Computed values

compound	space group	case	functional	remark	result
CaNiCuSi₂	I-4m2, no. 119	-	PBEsol	-	volume 15.3 Å³/atom
TaNbPt2	C2/m	-	HSE12s	-	calculated band gap 0.00 eV
Rb₂KCl₃	P-3m1, no. 164	-	r2SCAN	without LO-TO splitting	highest zone-center phonon frequency 172 cm-1
MoN₂	P-6m2, no. 187	-	PBEsol	-	volume 9.3 Å³/atom
L11 AuCu	-	-	WC	-	resistivity times mean free path, ρλ (in the basal plane) 7.819 10⁻¹⁶ Ω m²; resistivity times mean free path, ρλ (along c) 8.449 10⁻¹⁶ Ω m²
ScNbFe₄	F-43m, no. 216	-	PBEsol+SOC	-	calculated band gap 0.00 eV
CsNa₂TlCl₄	P2/m, no. 10	-	HSE06	-	calculated smallest direct gap 4.859 eV; hole mass (harmonic mean over directions) 1.390 m_e; shear modulus (Hill average) 8.78 GPa; Young's modulus (Hill average) 22.75 GPa; Poisson's ratio (Hill average) 0.296; longitudinal speed of sound in a polycrystal 2.889 km/s
Sn₃PtS₃Se₅	P3m1, no. 156	-	r2SCAN	doubtful: it includes the strain energy of another functional's geometry	formation energy -0.43 eV/atom
TaW₂	Cmcm, no. 63	using the TaNb₂ cell parameters	PBEsol	without LO-TO splitting	highest zone-center phonon frequency 181 cm-1
MoGe₂	Fddd, no. 70	using the TiGe₂ cell parameters	LDA	-	density of states within about 0.2 eV of the Fermi level 0.273 states/eV per atom
BaSnS₂	P2₁/m, no. 11	-	PBEsol	-	formation energy -1.29 eV/atom
LiRuF₆	P312, no. 149	under biaxial strain of -1.2% in the (0001) plane	r2SCAN	-	lowest optical phonon at the zone centre (negative if imaginary) 127.8 cm⁻¹